We ran r2SCAN's bands fitted to HSE06's (with spin-orbit coupling) on Al₂Se₃ (space group Cc) and found that its energy gap Eg of the band structure used, at the HSE06+SOC level is 2.89 eV.
When Ag₂ZnSiS₄ (space group Pc) is calculated with r2SCAN's bands fitted to HSE06's (with spin-orbit coupling), the energy gap Eg of the band structure used, at the HSE06+SOC level is 2.92 eV.
We ran r2SCAN's bands fitted to HSE06's (with spin-orbit coupling) on Cd₃O₂S (space group Cc) and found that its energy gap Eg of the band structure used, at the HSE06+SOC level is 1.14 eV.
When gamma-Ca₂GeO₄ is calculated with r2SCAN's bands fitted to HSE06's (with spin-orbit coupling), the energy gap Eg of the band structure used, at the HSE06+SOC level is 5.46 eV.
We ran r2SCAN's bands fitted to HSE06's (with spin-orbit coupling) on MgZnTeSe (space group P3m1) (temperature: 900, bands: hse06, carriers: electrons, doping: 19) and found that its energy gap Eg of the band structure used, at the HSE06+SOC level is 2.25 eV.
When K₂PtO₂ (space group Immm) is calculated with r2SCAN's bands fitted to HSE06's (with spin-orbit coupling), the energy gap Eg of the band structure used, at the HSE06+SOC level is 2.83 eV.
When Hg2GeSiP4 (space group I-4) is calculated with r2SCAN's bands fitted to HSE06's (with spin-orbit coupling), the energy gap Eg of the band structure used, at the HSE06+SOC level is 1.44 eV.
When AgCuZnSiSe4 (space group I-4) is calculated with r2SCAN's bands fitted to HSE06's (with spin-orbit coupling), the energy gap Eg of the band structure used, at the HSE06+SOC level is 1.36 eV.